Compound  Space group  System  Method  Calculated E_gap [eV]
(001) orthorhombic SnCa2Ba surface  Cmcm, no. 63  t_film = 4.5 Å  r²SCAN  0.00